Simulation summary

## Pt2ZnAl [I4/mmm], (112) surface
RPBE results
remark: on (112), C next to Pt, O to Al and Zn
barrier to splitting gaseous CO2 in RPBE: 0.68 eV
transition-state energy for splitting CO2 in RPBE: 0.68 eV
energy of CO2's fragments side by side in RPBE: 0.46 eV

## BiIn2Te4 [I4/m], (100) surface
RPBE results
remark: on (100), C next to Bi, O to Bi and In
barrier to splitting gaseous CO2 in RPBE: 2.34 eV
transition-state energy for splitting CO2 in RPBE: 2.34 eV